Computed values

[r2SCAN] MoAl2 (Cmmm, No. 65): density of states within about 0.2 eV of the Fermi energy = 0.679 states/eV per atom
[HSE12s+SOC] Hf2CO (I4_1/amd, No. 141): density of states within about 0.2 eV of the Fermi energy = 0.262 states/eV per atom